Calculated properties

Task: estimate the DFT (PBE) result for NaAuF4 (sodium gold fluoride) (I4/mcm).
Answer: K0 27 GPa